compound; symmetry; case; theory; remark; result
H2O adsorbed on Si-terminated CoSi2(111); -; -; detailed balance with unit sticking on rev-vdW-DF2; this method missed its lab check on binding energies; "desorption rate constant at 200 °C, log10(k/s⁻¹) 12.0; desorption rate constant at 300 °C, log10(k/s⁻¹) 12.5; desorption rate constant at 400 °C, log10(k/s⁻¹) 12.8"
(Sc, Sb) co-doped rutile TiO2 with 2 Sc and 2 Sb on Ti sites in 8 formula units; -; lowest-energy config. found, stress = 0, SG C2/m; r²SCAN+rVV10; not checked against measurements; Δr_max(O) from the ideal site 0.10 Å
decomposition AlH2Br* → AlH2* + Br* over Al-terminated γ-TiAl(110); -; -; r²SCAN+rVV10//rev-vdW-DF2; "the same calculation in rev-vdW-DF2 missed its lab check; a bond is so stretched that an adsorbate may be little more than its pieces; the slab's lower magnetic state isn't used"; ETS − EIS, with the adsorbed reactant as initial state 0.55 eV
gaseous RhMe3; -; name: trimethylrhodium; ωB97M-V//ωB97X-D3(BJ); not checked against measurements; "vertical IE 8.01 eV; AIE 7.90 eV; electron affinity E(optimized neutral) − E(optimized anion) 0.48 eV"
Al(N)3 dangling-bond defect near the interfaces of Si3N4 with the polar faces of Al0.25Ga0.75N; -; 0.7 Å into the Al0.25Ga0.75N from interface 1, the metal face, (0001), of Al0.25Ga0.75N against Si3N4, total charge 0, reaction: Al-H + H′2 → Al-H′ + HH′; r²SCAN+rVV10; "one path at one site in one model; not checked against measurements"; reaction energy (negative = exothermic) 0.00 eV
an isolated pair of neutral I and Xe atoms; -; lowest electronic state found, relative to the separate atoms; scalar-relativistic ωB97M-V; not checked against measurements; "interatomic potential at 0.35 Å 10206.3 eV; interatomic potential at 0.4 Å 7148.7 eV; interatomic potential at 0.45 Å 5133.0 eV; interatomic potential at 0.5 Å 3785.9 eV; interatomic potential at 0.6 Å 2108.8 eV; interatomic potential at 0.7 Å 1272.2 eV"
ordered In0.75Al0.25As; P-43m; hydrogen interstitial, ordered phase of the alloy; HSE06 hybrid DFT; "a lower state may be missing; spin-orbit coupling matters here, and is left out"; "(+/-) transition level above the valence band 0.91 eV; (+/-) transition level below the conduction band 0.12 eV"
an isolated pair of neutral Zn and Y atoms; -; lowest electronic state found, head-on collision, by centre-of-mass energy; scalar-relativistic CCSD(T); not checked against measurements; "turning-point distance for a collision energy of 3 eV 2.040 Å; turning-point distance for a collision energy of 30 eV 1.361 Å; turning-point distance for a collision energy of 100 eV 1.059 Å; turning-point distance for a collision energy of 300 eV 0.818 Å; turning-point distance for a collision energy of 1000 eV 0.607 Å; turning-point distance for a collision energy of 3000 eV 0.4246 Å"
the reaction HfHN* → HfN* + H* on Hf/N-terminated HfN(100); -; -; harmonic transition-state theory on r²SCAN+rVV10//rev-vdW-DF2; "the same calculation in rev-vdW-DF2 missed its lab check on barriers; the program warned about an electronic state"; "log10 of the rate constant of the forward reaction in s⁻¹ at 200 °C 4.1; log10 of the rate constant of the forward reaction in s⁻¹ at 300 °C 5.7; log10 of the rate constant of the forward reaction in s⁻¹ at 400 °C 6.8; 300 °C reverse rate constant per site at unit coverages, log10(k/s⁻¹) 9.8"
isolated neutral Al–Ir atom pair; -; lowest electronic state found, interaction energy divided by the bare nuclear Coulomb repulsion; scalar-relativistic r²SCAN; "not checked against measurements; lacks spin-orbit coupling, which matters here"; "screening function at an interatomic distance of 1.5 Å 0.000910; screening function at an interatomic distance of 1.6 Å 0.000442; screening function at an interatomic distance of 1.8 Å -0.000169; screening function at an interatomic distance of 2 Å -0.000460"
4H-carborundum; -; boron substitutional on carbon complexed with a nitrogen substitutional on carbon, 4H phase, 0 charge state, occupying two C sites, one coordinated by 4 Si at 1.89 Å and the other by 4 Si at 1.88–1.90 Å; r2SCAN meta-GGA; such values missed their lab check; "initial-state C 1s BE shift vs. the perfect crystal (avg. of 2 atoms, 3.4 Å from defect center) 0.19 eV; initial-state C 1s core-level binding energy shift relative to the pristine crystal for an atom 3.8 Å from the defect center 0.17 eV; initial-state C 1s BE shift vs. the perfect crystal (avg. of 2 atoms, 4.0 Å from defect center) 0.18 eV; initial-state C 1s BE shift vs. the perfect crystal (avg. of 2 atoms, 4.4 Å from defect center) 0.18 eV"
a-In–Ga–Zn–O with cation ratio In:Ga:Zn = 2:1:2; -; "O atom (bonded to 3 In and 1 Zn; 2.68 Å from the defect) at interstitial H (charge -1; as H on metal; nearest metals In at 1.9 Å, In at 2.0 Å, Zn at 3.1 Å, Zn at 3.2 Å and In at 3.3 Å)"; HSE06 on r²SCAN geometries; "such values missed their lab check; a learned potential made the glass; the structure isn't a minimum in HSE06; usually not the lowest form at this charge"; ¹⁷O C_Q 4.10 MHz
h-boron nitride; P6_3/mmc; boron–nitrogen divacancy, at the measured lattice, charge -1, spin 1/2, about C2v symmetry, nucleus: N with 2 B at 1.39 to 1.40 Å, with the most spin, mean of 2 alike; PBEsol on HSE06 geometries; the sign means little, as η is near 1; ¹⁴N nuclear quadrupole coupling constant -0.95 MHz
the reaction Al(CH2CHCH2)Cl* → Al(CH2CHCH2)* + Cl* on Al/Ir-terminated IrAl(110); -; -; rev-vdW-DF2; this method puts whole depositions too far uphill; ΔE_rxn (species adsorbed separately) 0.75 eV
Si–C cleavage reaction of Si(OH)3-CH2SiH3 (a cluster modeling SiC or SiCO) with HF in water; -; 1 further explicit water, etchant at 1 mol/L, dissociative path; r²SCAN-D4/SMD//B3LYP-D4; "this method missed its lab check; the change with temperature is unreliable"; log10 of the pseudo-first-order Eyring rate constant per bond in s⁻¹ at 80 °C and 1 mol/L etchant -9.8
zinc-blende indium(III) arsenide; -; yttrium substitutional on indium, uncharged; HSE06 (partly with r²SCAN force constants) + T-matrix and Boltzmann transport; the same calculation in r2SCAN missed its lab check; "κL at 300 K with 1 × 10¹⁷ defects/cm³ 27.2 W/m·K; lattice thermal conductivity (LTC) with 1 × 10^18 defects/cm^3 at T = 300 K 26.8 W/m·K; lattice thermal conductivity κl (300 K, 1e19 defects/cm³) 23.8 W/m·K; lattice thermal conductivity (LTC) with 1 × 10^20 defects/cm^3 at T = 300 K 15.1 W/m·K; κph (T = 300 K, n_def = 1 × 10²¹ cm⁻³) 7.41 W/m·K"
Σ51 (551)[1-10] symmetric tilt coincidence site lattice boundary in fcc Au; -; -; r2SCAN meta-GGA; "not checked against measurements; a lower structure may exist"; work of separation relative to the crystal's relaxed free surfaces 1.77 J/m²
organosilicate glass (SiCOH) with two methyl groups to three Si (modelled as Si27C18O45H54); -; reaction Si-CH3 + CH3OH → Si-OCH3 + CH4 of one molecule with one Si-CH3 bond, at one 1.83 Å bond picked as typical, with the attacked Si bonded to 3 O and 1 C, and the leaving C to 3 H and 1 Si at angles of 109°, 111° and 112° to the bond, at the transition state; r²SCAN+rVV10; the glass is a bond-switching model; "atoms-in-molecules (AIM) charge on the Si undergoing attack 3.19 e; Bader effective charge of the departing C atom -0.61 e; atoms-in-molecules (AIM) net charge of the molecule's oxygen -1.32 e; net Bader charge on the transferring H 0.53 e"
TaCl5/C54-TiSi2(001) adsorption system with a bare substrate; -; coverage 0.64 per nm², reacted: split into TaCl4 (on Si and Ti) and Cl (on Ti), 1 Ta-Cl bond opened; rev-vdW-DF2; "not checked against measurements; the thin slab distorts; the surface is metastable, as it has a lower form; other products may be lower"; reactive chemisorption energy, gas-phase reference (negative = exothermic) -5.53 eV
amorphous In-Ga-Zn oxide (In:Ga:Zn = 4:2:3); -; "O atom (bonded to 1 In, 1 Ga and 1 Zn; 3.24 Å from the defect) at an O vacancy holding one H (charge -1; as H on metal; the missing O was bonded to 1 In, 1 Ga and 1 Zn; nearest metals Zn at 1.8 Å, In at 1.8 Å, In at 2.8 Å, In at 2.9 Å and Ga at 3.1 Å)"; r2SCAN meta-GGA; "such values missed their lab check; a learned potential made the glass; metals trap two of the electrons, and in HSE06 such forms are almost never as stable as charge +1"; "¹⁷O C_Q 3.99 MHz; quadrupolar asymmetry 0.30"
isolated neutral Cs–Ir atom pair; -; positive sign corresponds to δ+ on Ir, lowest electronic state obtained; scalar-relativistic r²SCAN; -; "dipole at 1.5 Å internuclear separation 0.09 D; dipole at 1.6 Å internuclear separation -0.20 D; dipole at 1.8 Å internuclear separation -1.20 D; dipole at 2 Å internuclear separation -2.48 D; dipole at 2.2 Å internuclear separation -5.75 D; dipole at 2.4 Å internuclear separation -6.65 D"
the aqueous equilibrium [Ni(H2O)6]²⁺ + C4H4O4²⁻ ⇌ [Ni(C4H4O4)(H2O)5] + H2O; -; ligand, in any protonation state: succinate; r²SCAN-D4/SMD//B3LYP-D4 with 12 explicit outer waters; "the same calculation in ωB97M-V/SMD missed its lab check; the method's mean absolute error on like measurements is 1.9 log units"; log10 of the association constant at 25 °C 7.5
amorphous InGaO_x (In/Ga = 1/1); -; "O atom (neighbours Ga at 1.96 Å (which has 5 O), In at 2.10 Å (6 O), In at 2.27 Å (5 O), In at 2.37 Å (4 O); 2.84 Å from the defect) at an O vacancy (charge +1; the missing O was bonded to 2 In and 1 Ga; nearest metals In at 2.0 Å, Ga at 3.1 Å, In at 3.1 Å, Ga at 3.2 Å and Ga at 3.2 Å)"; HSE06 on r²SCAN geometries; "a learned potential made the glass; this form is never the stable one in HSE06"; "s-like net spin within the atom's PAW radius 0.008 electrons; l = 1 projected spin population in the atom's PAW augmentation sphere 0.046 electrons"
the reaction CH3N(CH3)CH2CN(CH3)CH3* → CH3N(CH2)CH2CN(CH3)CH3* + H* on Co(0001); -; -; r²SCAN+rVV10//rev-vdW-DF2; the same calculation in rev-vdW-DF2 missed its lab check; ETS − EIS, with the adsorbed reactant as initial state 0.87 eV
monoclinic (P21/c) Hf0.5Zr0.5O2 with Lu on 6.25% of the cation sites and compensating vacancies on 1.56% of the O sites; -; clamped to the polar phase's (111) plane at 0% biaxial strain, in its own lowest orientation, one quasi-random Hf15Zr15Lu2O63 cell; HSE06 on r²SCAN+rVV10 geometries; "not checked against measurements; the monoclinic phase is strongly distorted"; theoretical Eg (counting any defect levels) 5.28 eV
diamond-cubic germanium; -; manganese hopping between interstitial positions, path: the lowest for long-range travel, charge +2; r2SCAN meta-GGA; this method missed its lab check; "energy barrier to migration with the cell volume changed hydrostatically by -1.5% 0.530 eV; energy barrier to migration with the cell volume changed hydrostatically by +1.5% 0.465 eV; activation energy for migration in the most favorable orientation, (001) biaxial strain of -2% 0.553 eV; activation energy for migration in the most favorable orientation, (001) biaxial strain of +2% 0.440 eV; Em under [110] uniaxial stress at -1% strain (most favourable orientation) 0.506 eV; Em under [110] uniaxial stress at +1% strain (most favourable orientation) 0.479 eV"
a shorted capacitor of polar (Pca21) ZrO2 (001) between Pd(111) electrodes; -; 8 cation planes thick, fcc Pd strained to fit the film, abrupt single-domain model, polarization counted from cubic fluorite, planes counted from the interface that the polarization points away from; r²SCAN+rVV10; "not checked against measurements; the electrode is strained by up to 5.9%"; "average cation charge from Bader analysis in cation layer 7 2.68 e; average cation charge from Bader analysis in cation layer 8 2.48 e"
unsupported (001) nanosheet comprising 4 cationic layers of m-HfO2 (P21/c); -; H2O coverage of 2 per 26 Å² on each side; LDA on r²SCAN+rVV10 geometries; the same calculation in r2SCAN+rVV10 missed its lab check; "surface energy γ (mean of both faces, relative to the crystal and free H2O at 0 K) -0.40 J/m²; ΔE_ads per H2O vs. the bare slab (exothermic if negative) -1.949 eV"
amorphous In-Ga oxide (In:Ga = 1:5); -; "O atom (bonded to 1 In and 2 Ga; 2.30 Å from the defect) at an O vacancy (charge 0; the missing O was bonded to 1 In and 3 Ga; nearest metals Ga at 1.3 Å, In at 2.2 Å, Ga at 2.4 Å, Ga at 3.0 Å and In at 3.5 Å)"; r2SCAN meta-GGA; "such values missed their lab check; a learned potential made the glass"; "¹⁷O C_Q 4.93 MHz; quadrupolar asymmetry 0.57"
unsupported w-AlN(10-10) film (P6_3mc, 6 cation layers); -; +2% equibiaxial strain, adsorbate-free; r²SCAN+rVV10; not checked against measurements; "out-of-plane distance between metal-ion layers 1 and 2, numbered from each free surface and averaged over the two 2.571 Å; out-of-plane distance between metal-ion layers 2 and 3, numbered from each free surface and averaged over the two 2.624 Å; out-of-plane distance between metal-ion layers 3 and 4, numbered from each free surface and averaged over the two 2.647 Å"
surface reaction CH2CHCHCO_ads → CHCHCHCO_ads + H_ads on single-crystal Rh(111); -; -; harmonic transition-state theory on r²SCAN+rVV10//rev-vdW-DF2; "the same calculation in rev-vdW-DF2 missed its lab check on barriers; the slab's lower magnetic state isn't used"; "log10 of the rate constant of the forward reaction in s⁻¹ at 200 °C 8.6; log10 of the rate constant of the forward reaction in s⁻¹ at 300 °C 9.4; log10 of the rate constant of the forward reaction in s⁻¹ at 400 °C 9.9; 300 °C reverse rate constant per site at unit coverages, log10(k/s⁻¹) 7.6; log10 of the reactive sticking coefficient at 300 °C 0.0"
nitrogen substituting for oxygen in amorphous In2O3; -; site: O, original bonds: In 2.12/2.12/2.18/2.25 Å, Fermi level: CBM, reference states: ½N2 and ½O2; DD-PBE0; "a learned potential made the glass; not checked against measurements, and a related check on crystals missed; a single hole may be bound too weakly; one site in one model"; defect formation energy E^f[X^q] for q = 0 5.11 eV